Simulation summary

At the HSE06 level, Ag$_{2}$Cr$_{3}$TaS$_{8}$ in R$\bar{3}$m shows an electronic dielectric constant of 9.72, a RI of 3.12, a birefringence of 0.123, a normal-incidence reflectivity from ε$_{∞}$ of 0.265 and a high-frequency polarizability α$_{∞}$ of 48.0 Å³ per formula unit. According to HSE06, magnesium metastannate (MgSnO$_{3}$) in R3c has an electronic dielectric constant of 3.61, a RI of 1.90, a birefringence of 0.008, a normal-incidence reflectivity from ε$_{∞}$ of 0.096 and a high-frequency polarizability α$_{∞}$ of 6.17 Å³ per formula unit. According to HSE06, Cr(BF$_{4}$)$_{2}$ in C2/c has an electronic dielectric constant of 1.87, a RI of 1.37, a birefringence of 0.032, a normal-incidence reflectivity from ε$_{∞}$ of 0.024 and a high-frequency polarizability α$_{∞}$ of 7.18 Å³ per formula unit. According to r²SCAN, YAgOSe in P4/nmm has an electronic dielectric constant of 6.81, an ionic dielectric constant of 19.6, a RI of 2.61, a birefringence of 0.080, a normal-incidence reflectivity from ε$_{∞}$ of 0.199 and a high-frequency polarizability α$_{∞}$ of 11.5 Å³ per formula unit. At the HSE06 level, Mg$_{2}$TaN$_{3}$ in C2/c shows an electronic dielectric constant of 5.29, a RI of 2.30, a birefringence of 0.313, a normal-incidence reflectivity from ε$_{∞}$ of 0.155 and a high-frequency polarizability α$_{∞}$ of 10.3 Å³ per formula unit. According to HSE06, Sr$_{2}$ZnSbN in P2$_{1}$/m has an electronic dielectric constant of 7.69, a RI of 2.77, a birefringence of 0.480, a normal-incidence reflectivity from ε$_{∞}$ of 0.221 and a high-frequency polarizability α$_{∞}$ of 20.3 Å³ per formula unit. According to HSE06, 3R-Lu$_{2}$CCl$_{2}$ has an electronic dielectric constant of 5.79, a RI of 2.41, a birefringence of 0.619, a normal-incidence reflectivity from ε$_{∞}$ of 0.170 and a high-frequency polarizability α$_{∞}$ of 14.7 Å³ per formula unit. At the HSE06 level, CaSb$_{2}$F$_{12}$ in C2 shows an electronic dielectric constant of 2.03, a RI of 1.42, a birefringence of 0.003, a normal-incidence reflectivity from ε$_{∞}$ of 0.031 and a high-frequency polarizability α$_{∞}$ of 12.8 Å³ per formula unit. At the HSE06 level, Pb2HgCrO6 in P-1 shows an electronic dielectric constant of 4.66, a RI of 2.16, a birefringence of 0.203, a normal-incidence reflectivity from ε$_{∞}$ of 0.134 and a high-frequency polarizability α$_{∞}$ of 21.4 Å³ per formula unit. According to HSE06, Sr2YAsO6 in Fm-3m has an electronic dielectric constant of 3.66, a RI of 1.91, a birefringence of 0.000, a normal-incidence reflectivity from ε$_{∞}$ of 0.098 and a high-frequency polarizability α$_{∞}$ of 14.6 Å³ per formula unit. According to HSE06, Sr$_{2}$FeCrAsO$_{3}$ in P4/nmm has an electronic dielectric constant of 20.5, a RI of 4.52, a birefringence of 2.973, a normal-incidence reflectivity from ε$_{∞}$ of 0.407 and a high-frequency polarizability α$_{∞}$ of 25.3 Å³ per formula unit. According to r²SCAN+U and HSE06, SrLa$_{3}$NiCoO$_{8}$ in Pm (remark: has imaginary modes) has an electronic dielectric constant of 5.10, a RI of 2.26, a birefringence of 0.143, a normal-incidence reflectivity from ε$_{∞}$ of 0.149, a high-frequency polarizability α$_{∞}$ of 25.7 Å³ per formula unit and a highest longitudinal-optic (LO) polar mode frequency of 732 cm^-1. According to HSE06, Ba3Y2F12 in P4/mbm has an electronic dielectric constant of 2.33, a RI of 1.53, a birefringence of 0.002, a normal-incidence reflectivity from ε$_{∞}$ of 0.043 and a high-frequency polarizability α$_{∞}$ of 19.5 Å³ per formula unit. According to HSE06, BaCdS2 in Pnma has an electronic dielectric constant of 5.32, a RI of 2.31, a birefringence of 0.009, a normal-incidence reflectivity from ε$_{∞}$ of 0.156 and a high-frequency polarizability α$_{∞}$ of 14.8 Å³ per formula unit. At the HSE06 level, monoclinic Cu2MgSiTe3S in Cm shows an electronic dielectric constant of 7.55, a RI of 2.75, a birefringence of 0.162, a normal-incidence reflectivity from ε$_{∞}$ of 0.218 and a high-frequency polarizability α$_{∞}$ of 32.6 Å³ per formula unit. According to r²SCAN, 2H-zinc(II) selenide has an electronic dielectric constant of 6.29, an ionic dielectric constant of 2.96, a RI of 2.51, a birefringence of 0.023, a normal-incidence reflectivity from ε$_{∞}$ of 0.185 and a high-frequency polarizability α$_{∞}$ of 6.94 Å³ per formula unit. In experiments on ZnSe (F-43m), the refractive index is 2.43 (below the gap). In experiments on ZnSe (phase not stated), the electronic permittivity is 5.9 (optical dielectric constant). According to r²SCAN and PBEsol+U, Ag$_{2}$Cr$_{2}$AsS$_{6}$ in C2/m has an electronic dielectric constant of 10.7, an ionic dielectric constant of 6.26, a RI of 3.26, a birefringence of 0.378, a normal-incidence reflectivity from ε$_{∞}$ of 0.282 and a high-frequency polarizability α$_{∞}$ of 41.1 Å³ per formula unit. According to HSE06, Mg$_{14}$ZnVO$_{16}$ in Pmmm has an electronic dielectric constant of 3.17, a RI of 1.78, a birefringence of 0.015, a normal-incidence reflectivity from ε$_{∞}$ of 0.079 and a high-frequency polarizability α$_{∞}$ of 30.1 Å³ per formula unit. According to HSE06, NiRhF$_{4}$ in P$\bar{1}$ has an electronic dielectric constant of 3.37, a RI of 1.84, a birefringence of 0.299, a normal-incidence reflectivity from ε$_{∞}$ of 0.087 and a high-frequency polarizability α$_{∞}$ of 7.34 Å³ per formula unit. According to HSE06, CsCrP$_{2}$S$_{7}$ in C2 has an electronic dielectric constant of 4.39, a RI of 2.10, a birefringence of 0.463, a normal-incidence reflectivity from ε$_{∞}$ of 0.125 and a high-frequency polarizability α$_{∞}$ of 36.4 Å³ per formula unit. According to HSE06, Na3Ga(HPO4)(PO4)(OH) in C2/m has an electronic dielectric constant of 2.36, a RI of 1.53, a birefringence of 0.032, a normal-incidence reflectivity from ε$_{∞}$ of 0.045 and a high-frequency polarizability α$_{∞}$ of 14.3 Å³ per formula unit. At the HSE06 level, Sr3WO6 in C2/m shows an electronic dielectric constant of 3.73, a RI of 1.93, a birefringence of 0.012, a normal-incidence reflectivity from ε$_{∞}$ of 0.101 and a high-frequency polarizability α$_{∞}$ of 16.9 Å³ per formula unit. At the r²SCAN+U and HSE06 level, Ba2YCoO5 in P21/c shows an electronic dielectric constant of 4.00, an ionic dielectric constant of 16.9, a RI of 2.00, a birefringence of 0.083, a normal-incidence reflectivity from ε$_{∞}$ of 0.111 and a high-frequency polarizability α$_{∞}$ of 17.8 Å³ per formula unit. At the r²SCAN and PBEsol+U level, BaNd$_{2}$MnS$_{5}$ in I4/mcm shows an electronic dielectric constant of 7.38, an ionic dielectric constant of 14.5, a RI of 2.72, a birefringence of 0.044, a normal-incidence reflectivity from ε$_{∞}$ of 0.213 and a high-frequency polarizability α$_{∞}$ of 35.0 Å³ per formula unit.